Sc2Ti2O7(20-1) in C2/m, no. 12 was studied in r2SCAN meta-GGA, where its surface energy equals 1.10 J/m2.

Within r2SCAN meta-GGA, spinel LiNi2O4(100) is found to have a surface energy of 0.89 J/m2.

Within r2SCAN+rVV10, BaWSe4(211) in Pnma, no. 62 (remark: perhaps lowered by a distortion) is found to have a surface energy of 0.26 J/m2.

Ba2Mn2O5(112) in C2, no. 5 was studied in r2SCAN meta-GGA (remark: may be polar), where its surface energy equals 1.01 J/m2.

Within r2SCAN+rVV10, PbSn3Te4(210) in Pm-3m, no. 221 is found to have a surface energy of 0.40 J/m2.

The (221) surface of Mn2CoGa in P42/mnm was studied in r2SCAN meta-GGA, where its surface energy equals 1.63 J/m2.

Within r2SCAN+rVV10, the (312) surface of Ni4Pd in Cm is found to have a surface energy of 2.19 J/m2.

ScHfFe6(10-12) in P-6m2, no. 187 was studied in r2SCAN meta-GGA, where its surface energy equals 2.35 J/m2.

Within r2SCAN+rVV10, the (0001) surface of InGaSeS in R3m is found to have a surface energy of 0.14 J/m2.

Zn2Ti3O8(120) in Cmce, no. 64 was studied in r2SCAN meta-GGA (remark: perhaps lowered by a distortion), where its surface energy equals 0.83 J/m2.

Within r2SCAN+rVV10, Zn11Sn3Ge4Sb2Te10(103) in I-4m2, no. 119 is found to have a surface energy of 0.62 J/m2.

NaAgSn2F10·2H2O(101) in P1, no. 1 was studied in r2SCAN meta-GGA, where its surface energy equals 0.20 J/m2.

Within r2SCAN+U, ZnMn4O5(0001) in P63mc, no. 186 (remark: may be polar) is found to have a surface energy of 1.43 J/m2.

Within r2SCAN meta-GGA, the (001) surface of Co3Cu5 in P4/mmm is found to have a surface energy of 1.75 J/m2.

Within r2SCAN meta-GGA, lanthanum yttriate(10-14) in R-3, no. 148 is found to have a surface energy of 1.09 J/m2.

The (11-20) surface of Al2W3N6 in P6322 was studied in r2SCAN meta-GGA, where its surface energy equals 2.86 J/m2.

The (103) surface of Ni3Pd4Ag in P4/mmm was studied in r2SCAN meta-GGA, where its surface energy equals 1.53 J/m2.

Ti2Fe2C(111) in Fd-3m, no. 227 was studied in r2SCAN meta-GGA, where its surface energy equals 2.14 J/m2.

Within r2SCAN+rVV10, HgSe2(100) in Pa-3, no. 205 is found to have a surface energy of 0.30 J/m2.

Within r2SCAN meta-GGA, Na3AgCd2Bi2O(013) in Immm, no. 71 is found to have a surface energy of 0.37 J/m2.

The (110) surface of LiCd2InTe4 in I-4 was studied in r2SCAN meta-GGA, where its surface energy equals 0.40 J/m2.

Within r2SCAN+U, Ba3LaMo3O12(001) in P-1, no. 2 is found to have a surface energy of 0.49 J/m2.

The (010) surface of AgNiFe9F30 in P-1 was studied in r2SCAN+U (remark: may be polar), where its surface energy equals 0.74 J/m2.

ReTeS(211) in F-43m, no. 216 was studied in r2SCAN+rVV10 (remark: may be polar), where its surface energy equals 1.05 J/m2.

Within r2SCAN meta-GGA, CoPd5Sb3(111) in Amm2, no. 38 (spin-restricted) is found to have a surface energy of 0.88 J/m2.

Within r2SCAN+rVV10, Hg4Po3Te(311) in P-43m, no. 215 is found to have a surface energy of 0.33 J/m2.

wurtzite mercuric selenide(11-20) in P63mc, no. 186 was studied in r2SCAN+rVV10, where its surface energy equals 0.27 J/m2.

The (118) surface of Mn2Ir in I41/amd was studied in r2SCAN meta-GGA, where its surface energy equals 2.19 J/m2.

monoclinic thallium gallium selenide(111) was studied in r2SCAN+rVV10 (remark: perhaps lowered by a distortion), where its surface energy equals 0.35 J/m2.

Rb3SbTe3Se(11-20) in R3m, no. 160 was studied in r2SCAN+rVV10, where its surface energy equals 0.26 J/m2.

The (11-23) surface of TiMnH in R3 was studied in r2SCAN meta-GGA, where its surface energy equals 1.61 J/m2.

Within r2SCAN+D4, the (10-11) surface of TiHg2 in P6/mmm is found to have a surface energy of 0.94 J/m2.